Simulation summary

Ag3VTe4 (P-43m) was studied in AM05, where its cell volume per atom equals 32.4 Å³/atom.
Mg4Hg2Se4TeS (Cm) was studied in AM05, where its calculated energy band gap equals 0.60 eV.
Sc2InGaN4 (Pm) was studied in SevenNet-l3i5 (machine-learned potential), where its ΔHf equals -0.91 eV per atom.
Within r2SCAN meta-GGA, Co3Ni (Pm-3m) is found to have a net spin moment of 1.56 μB per atom.